Simulation summary

formula & symmetry & case & method & remark & change in unrelaxed cleavage energy per In atom with respect to the pristine crystal [eV] & theoretical cohesive strength for rigid-block separation [GPa] & relative change in cohesive strength (peak traction) vs. the pure crystal [%] \\
\hline
Co (cobalt) & P6$_{3}$/mmc & (0001) cleavage through a layer of substitutional In on Co sites, Γ_In = 4.78 nm⁻² (1 per 4 primitive 2D cells), cell charge q = 0, cleaved between atomic planes spaced by 1.98 Å & GGA-PBEsol & not checked against measurements & -1.26 & 30.4 & -16.3 \\